Task: estimate the GGA-PBEsol result for Sn/Rh(111) surface alloy with 0.25 ML Sn in the top layer (remark: the added element's arrangement is assumed).
Answer: mean d-band energy of surface-layer Rh relative to the Fermi energy -1.82 eV

Q: What does r²SCAN+rVV10 give for Rh_ML/Ru(0001) (pseudomorphic) (remark: the added element's arrangement is assumed)?
A: The mean d-band energy of surface-layer Rh relative to the Fermi energy is -1.98 eV.